Q: What does r²SCAN on r²SCAN+rVV10 geometries give for reacted SiCl2 (split into ClSi (on Ru) and Cl (on Ru)) on bare Ru(0001) (coverage 0.99 per nm²) (remark: other products may be lower)?
A: The work function with the adsorbate is 5.16 eV.

Q: What does r²SCAN on r²SCAN+rVV10 geometries give for reacted SiH4 (split into SiH (on Rh) and 3 × H (on Rh)) on bare Rh(111) (coverage 1.01 per nm²) (remark: other products may be lower)?
A: The work function with the adsorbate is 4.98 eV.

Task: estimate the r²SCAN on r²SCAN+rVV10 geometries result for reacted HfCp2Me2 (split into C11H13Hf (on Mo) and CH3 (on Mo)) on clean Mo(110) (coverage 0.89 per nm²) (remark: other products may be lower).
Answer: work function with the adsorbate 3.13 eV

Q: What does r²SCAN on r²SCAN+rVV10 geometries give for reacted NO (split into N (on Si and Ti) and O (on Si and Ti)) on clean C54-TiSi2(001) slab (coverage 0.64 per nm²) (remark: the thin slab distorts; the surface is metastable, as it has a lower form; other products may be lower)?
A: The work function with the adsorbate is 3.85 eV.